Q: What does WC give for a (100) slab of bismuth selenide (space group Pnma, No. 62) (11.7 Å film) (remark: doubtful: it includes the strain energy of another functional's geometry)?
A: The surface energy per unit area is 0.14 J/m2.